Simulation summary

When L21 Pd2ZrIn is calculated with r²SCAN, the dNN(Pd–In) is 2.85 angstrom and the dNN(Pd–Zr) is 2.85 angstrom.

When CaMg2Ga (space group Cmcm) is calculated with r²SCAN, the dNN(Mg–Ga) is 2.82 angstrom and the dNN(Ca–Ga) is 3.15 angstrom.